1. Na3Cl2 (P-3m1): the learned potential PET-MAD, at its own relaxed structure and not DFT's mean atomic volume of the MLFF-optimized structure 26.06 Å^3/atom, ML-potential energy of formation for structures optimised with the same potential -1.621 eV/atom, machine-learned force field energy above the hull of competing phases at MLFF-optimised geometries 62 meV per atom
2. Th₃Be₂Si₃H (P6̄2m): the learned potential PET-MAD, at its own relaxed structure and not DFT's mean atomic volume of the MLFF-optimized structure 19.28 Å^3/atom, ML-potential energy of formation for structures optimised with the same potential -0.636 eV/atom, machine-learned force field energy above the hull of competing phases at MLFF-optimised geometries 59 meV per atom
3. KSn₂ (P3̄m1): the learned potential PET-MAD, at its own relaxed structure and not DFT's mean atomic volume of the MLFF-optimized structure 36.16 Å^3/atom, ML-potential energy of formation for structures optimised with the same potential -0.266 eV/atom, machine-learned force field energy above the hull of competing phases at MLFF-optimised geometries 36 meV per atom
4. BiTh2O2 (I4/mmm): the learned potential PET-MAD, at its own relaxed structure and not DFT's mean atomic volume of the MLFF-optimized structure 21.01 Å^3/atom, ML-potential energy of formation for structures optimised with the same potential -2.893 eV/atom, machine-learned force field energy above the hull of competing phases at MLFF-optimised geometries -72 meV per atom